Calculated properties

At the EV93 level, triclinic Na₄Ga₄As₃P [P1] shows a directional harmonic mean hole mass ⟨1/mh*⟩⁻¹ of 0.575 m0. According to DFT (PBEsol), tetragonal Ti₂RuNiBi₂ [I4̄2d] (ε_biax = -0.8% in the (001) plane) has a directional harmonic mean hole mass ⟨1/mh*⟩⁻¹ of 0.731 m0, an E_strain of 1.676 meV/atom and a mean biaxial stress (tension positive) of -1.781 GPa. At the DFT (PBEsol) level, wurtzite magnesium telluride (-3% [112̄0] uniaxial strain) shows a directional harmonic mean hole mass ⟨1/mh*⟩⁻¹ of 0.482 m0, an E_strain of 3.193 meV/atom and a longitudinal stress in uniaxial tension (+) or compression (−) of -1.025 GPa. At the HSE06+D3(BJ) level, monoclinic C₆N₆O₃ [P2₁] (ε_biax = +2.25% in the (001) plane) (remark: doubtful) shows a directional harmonic mean hole mass ⟨1/mh*⟩⁻¹ of 4.543 m0. At the optB88-vdW level, monoclinic C₈H₁₀N₂ [P2₁/c] shows a directional harmonic mean hole mass ⟨1/mh*⟩⁻¹ of 1.727 m0. According to DFT-LDA, orthorhombic CsCaClBr₂ [Cmcm] has a directional harmonic mean hole mass ⟨1/mh*⟩⁻¹ of 0.946 m0. According to LAK, rhombohedral SrCaS₂O₈ [R3̄] (+0.8% [0001] uniaxial strain) has a directional harmonic mean hole mass ⟨1/mh*⟩⁻¹ of 2.788 m0. According to r2SCAN meta-GGA, monoclinic Pb₂Ti₄O₉F₂ [C2/m] (+2% biaxial strain parallel to (010), zero out-of-plane strain) (remark: doubtful) has a directional harmonic mean hole mass ⟨1/mh*⟩⁻¹ of 3.061 m0. At the DFT (PBEsol) level, monoclinic Pb₄SSe₂Te [C2/m] (ε_biax = +0.75% in the (001) plane) (remark: doubtful) shows a directional harmonic mean hole mass ⟨1/mh*⟩⁻¹ of 0.114 m0. According to r2SCAN meta-GGA, rhombohedral Cu₃AuS₂ [R32] (+1.5% [0001] uniaxial strain) has a directional harmonic mean hole mass ⟨1/mh*⟩⁻¹ of 1.516 m0, an E_strain of 0.563 meV/atom and a longitudinal stress in uniaxial tension (+) or compression (−) of 0.725 GPa. At the DFT (PBEsol) level, orthorhombic Pb₂Mg₆Se₄Te₃S [Fmm2] (ε_biax = -1% in the (001) plane) shows a directional harmonic mean hole mass ⟨1/mh*⟩⁻¹ of 1.925 m0, an E_strain of 0.553 meV/atom and a mean biaxial stress (tension positive) of -0.282 GPa. According to mBJ, rhombohedral AcCd₂BiO₆ [R3] has a directional harmonic mean hole mass ⟨1/mh*⟩⁻¹ of 2.761 m0. According to DFT (PBEsol), trigonal IrC₆N₆H₃ [P3̄1m] has a directional harmonic mean hole mass ⟨1/mh*⟩⁻¹ of 2.464 m0, a G_Hill of 24.19 GPa, a Hill-averaged Young's modulus of 62.95 GPa, a C11 of 77.81 GPa and a C12 of 28.76 GPa. According to r2SCAN meta-GGA, orthorhombic In₄AlP₂Sb₃ [Imm2] has a directional harmonic mean hole mass ⟨1/mh*⟩⁻¹ of 0.086 m0, a G_Hill of 27.86 GPa, a Hill-averaged Young's modulus of 71.46 GPa, a Voigt-Reuss-Hill Poisson ratio ν_VRH of 0.282 and a Vickers hardness HV from an empirical formula of 4.207 GPa. According to TM, TiSHCl [R3m] has a directional harmonic mean hole mass ⟨1/mh*⟩⁻¹ of 1.053 m0. At the PBEsol+D3(BJ) level, MgCdS2 [P3m1] (+2% biaxial strain in the (10-10) plane, other dimensions held) shows a directional harmonic mean hole mass ⟨1/mh*⟩⁻¹ of 0.489 m0.